Computed values

Calculations on MgBeHg₂Te₄ (P3m1) with PBEsol yield a lowest optical phonon at the zone centre (negative if imaginary) of 18.05 cm⁻¹.